Simulation summary

Task: estimate the LC-ωPBE-D3(BJ)/SMD//B3LYP-D4 result for the aqueous reaction H3PO4 + Y(OH)2(OYF2(H2O))(H2O) → YF2(OP(O)(OH)2)(H2O) + Y(OH)3(H2O) (pure water as a continuum only, non-dissociated solutes at 1 mol/L) (remark: checked against only a few measurements).
Answer: Gibbs free energy of reaction at 25 °C -24.7 kJ/mol

Q: What does LC-ωPBE-D3(BJ)/SMD//B3LYP-D4 give for the reaction HOCl + GeH(GeH3)3 → HCl + Ge(OH)(GeH3)3 in aqueous solution (pure water as a continuum only, non-dissociated solutes at 1 mol/L) (remark: checked against only a few measurements)?
A: The Gibbs free energy of reaction at 25 °C is -267.4 kJ/mol.

Task: estimate the DLPNO-CCSD(T)/CBS//B3LYP-D4 plus ωB97M-V/SMD solvation result for the reaction SiH2(NH2)(SiH3) + H2O → SiH2(OH)(NH2) + SiH4 in aqueous solution (pure water as a continuum only, non-dissociated solutes at 1 mol/L) (remark: checked against only a few measurements).
Answer: Gibbs free energy of reaction at 25 °C -110.8 kJ/mol

Task: estimate the PBE0-D3(BJ)/SMD//B3LYP-D4 result for the reaction NH2OH + SiH(GeH3)3 → SiH(GeH3)2(ONH2) + GeH4 in aqueous solution (pure water as a continuum only, non-dissociated solutes at 1 mol/L) (remark: checked against only a few measurements).
Answer: Gibbs free energy of reaction at 25 °C -23.8 kJ/mol

Q: What does DLPNO-CCSD(T)/CBS//B3LYP-D4 plus ωB97M-V/SMD solvation give for the aqueous reaction H3PO4 + Al(OH)2(AsH2)(H2O) → P(O)(OH)2(OAl(OH)2(H2O)) + AsH3 (undissociated molecules at 1 mol/L in pure water, no explicit solvent) (remark: checked against only a few measurements)?
A: The Gibbs free energy of reaction at 25 °C is -123.7 kJ/mol.

Q: What does PBE0-D3(BJ)/SMD//B3LYP-D4 give for the aqueous reaction H2O + Ge(GeH3)3(OGeH3) → GeH4 + Ge(OH)(GeH3)2(OGeH3) (undissociated molecules at 1 mol/L in pure water, no explicit solvent) (remark: checked against only a few measurements)?
A: The Gibbs free energy of reaction at 25 °C is 0.8 kJ/mol.

Q: What does PBE0-D3(BJ)/SMD//B3LYP-D4 give for the reaction HF + GeH2F(SiH3) → GeH2F2 + SiH4 in aqueous solution (pure water as a continuum only, non-dissociated solutes at 1 mol/L) (remark: checked against only a few measurements; the continuum hydrates HF too weakly)?
A: The Gibbs free energy of reaction at 25 °C is -44.1 kJ/mol.

Task: estimate the PBE0-D3(BJ)/SMD//B3LYP-D4 result for the aqueous reaction H2O + Ga(OH)2(OGaCl2(H2O))(H2O) → GaCl2(OH)(H2O) + Ga(OH)3(H2O) (undissociated molecules at 1 mol/L in pure water, no explicit solvent) (remark: checked against only a few measurements).
Answer: Gibbs free energy of reaction at 25 °C 44.1 kJ/mol

Q: What does LC-ωPBE-D3(BJ)/SMD//B3LYP-D4 give for the reaction H2O + Zn(OH)(TeH)(H2O)2 → Zn(OH)2(H2O)2 + TeH2 in aqueous solution (pure water as a continuum only, non-dissociated solutes at 1 mol/L) (remark: checked against only a few measurements)?
A: The Gibbs free energy of reaction at 25 °C is 72.6 kJ/mol.

Q: What does DLPNO-CCSD(T)/CBS//B3LYP-D4 plus ωB97M-V/SMD solvation give for the reaction SiF3(NHBH2) + HF → BH2(NH2) + SiF4 in aqueous solution (pure water as a continuum only, non-dissociated solutes at 1 mol/L) (remark: checked against only a few measurements; the continuum hydrates HF too weakly)?
A: The Gibbs free energy of reaction at 25 °C is -69.1 kJ/mol.

Task: estimate the LC-ωPBE-D3(BJ)/SMD//B3LYP-D4 result for the reaction HOCl + SiH4 → HCl + SiH3(OH) in aqueous solution (pure water as a continuum only, non-dissociated solutes at 1 mol/L) (remark: checked against only a few measurements).
Answer: Gibbs free energy of reaction at 25 °C -332.2 kJ/mol

Task: estimate the PBE0-D3(BJ)/SMD//B3LYP-D4 result for the aqueous reaction H2O2 + Ge(OH)(OGeH3)3 → Ge(OH)(OOH)(OGeH3)2 + GeH3(OH) (undissociated molecules at 1 mol/L in pure water, no explicit solvent) (remark: checked against only a few measurements).
Answer: Gibbs free energy of reaction at 25 °C 16.4 kJ/mol